[rev-vdW-DF2//r2SCAN+rVV10] bare TiN(100), reaction MoCl5 → MoCl4* + Cl* at a full inhibitor layer of butylphosphonic acid (bound by BuPO3H2 → PC4H10O3* + ½ H2; 5.6 per nm²), less one molecule per cell,, 1.78 nm² cell (remark: not checked against measurements; an unconfirmed saddle): TS energy relative to separated reactants = -0.38 eV, TS energy on the inhibited surface relative to that on the uninhibited surface, each at its best site = 4.45 eV